Calculated properties

According to r2SCAN+rVV10, Rb2NaIn3Br6 (C2/m) has a mean electron effective mass of 0.47 m_e.